- TiNbO₄ in P4̄m2, No. 115, at p = 6 GPa: r2SCAN total magnetic moment per atom 0.2 μB/atom
- CoPt in P6₃/mmc, No. 194, ferromagnetic (0001) sheets with alternating magnetization: WC total magnetic moment per atom 0.0 μB/atom [lab value: CoPt (L1_0, P4/mmm): saturation moment per atom = 0.95 μB (sample only partially ordered, neutron diffraction)]
- RuCo in R3̄m, No. 166: PW91 (remark: not the ground state; doubtful) total magnetic moment per atom 0.4 μB/atom
- SrCaRu₂O₆ in I4̄2m, No. 121: PBEsol total magnetic moment per atom 0.3 μB/atom
- TiVO₄, isolated sheet, in-plane uniaxial ε = +0.75%, ⊥ shortest lattice translation: PBEsol total magnetic moment per atom 0.2 μB/atom
- MnB₂ in P6/mmm, No. 191, -1.2% (112̄0) biaxial strain: optB88-vdW (remark: not the ground state) total magnetic moment per atom 0.6 μB/atom [lab value: unstrained MnB2 (AlB2 type, P6/mmm): saturation moment per atom = 0.0633 μB]
- LiCo₂Tl in P6₃/mmc, No. 194: PBE total magnetic moment per atom 0.7 μB/atom
- VNiP in F4̄3m, No. 216, +1.2% [001]/[110] shear strain: LDA total magnetic moment per atom 0.6 μB/atom
- TaReS₃Se in P3m1, No. 156: PBE+D3(BJ) total magnetic moment per atom 0.0 μB/atom
- RuCoNi₂Al₄ in R3̄m, No. 166, +0.8% (0001) biaxial strain: PBE total magnetic moment per atom 0.2 μB/atom
- face-centered cubic Ni, ferromagnetic (111) sheets with alternating magnetization: PBEsol total magnetic moment per atom 0.0 μB/atom [lab value: Ni (Fm-3m): saturation moment per atom = 0.6 μB (bulk)]
- FeCoSn₂ in P2₁, No. 4: LDA total magnetic moment per atom 0.3 μB/atom
- PdMnS₂ in Pmm2, No. 25: PBEsol (remark: not the ground state) total magnetic moment per atom 0.9 μB/atom
- Mn₂FeNi₃ in Cmmm, No. 65: LAK total magnetic moment per atom 1.9 μB/atom
- Sr₂HfRuO₆ in C2/m, No. 12, -0.5% (100) biaxial strain: PBEsol total magnetic moment per atom 0.2 μB/atom
- MgMn6Ga2Sn4 in P6/mmm: PBE total magnetic moment per atom 1.1 μB/atom
- rutile VO₂, uniaxial [100] strain of +2%: PBE total magnetic moment per atom 0.3 μB/atom
- RbCrSi3O8 in P-1: PBE+U total magnetic moment per atom 0.2 μB/atom
- Li₂Cr₃TeO₈ in R3̄m, No. 166, +1.5% (101̄0) biaxial strain: PBEsol total magnetic moment per atom 0.6 μB/atom
- RuIr₂Co₂ in I4/mmm, No. 139: PBE total magnetic moment per atom 0.7 μB/atom
- MoSbF in P6̄m2, No. 187: LDA total magnetic moment per atom 0.3 μB/atom
- CrAsS4, sheet, +0.75% biaxial strain in its plane: r2SCAN (remark: not the ground state) total magnetic moment per atom 0.5 μB/atom
- La₃TiAl₂O₉ in P4/mmm, No. 123: r2SCAN total magnetic moment per atom 0.1 μB/atom
- MnMoGe₂ in P2₁, No. 4: WC total magnetic moment per atom 0.6 μB/atom
- PbRuO3 in Imma: r2SCAN total magnetic moment per atom 0.4 μB/atom
- WNbCrN₃ in Imm2, No. 44: PBEsol total magnetic moment per atom 0.5 μB/atom
- CsCoSi₃O₈ in C2, No. 5: r2SCAN total magnetic moment per atom 0.0 μB/atom
- V4S7Se in R3m: PBE total magnetic moment per atom 0.3 μB/atom
- CoPtNi₂ in R3̄m, No. 166: PBEsol total magnetic moment per atom 0.8 μB/atom
- BaMnSb₂ in I4/mmm, No. 139, at p = 0.5 GPa: PBE total magnetic moment per atom 0.0 μB/atom
- WMoCo6 in P-6m2, +0.8% biaxial strain in the (11-20) plane: PBE total magnetic moment per atom 0.2 μB/atom
- CaCu5-type YCo₅, -1% (101̄0) biaxial strain: PBE total magnetic moment per atom 1.2 μB/atom [lab value: unstrained YCo5 (CaCu5 type, P6/mmm): saturation moment per atom = 1.39 μB (4.2 K)]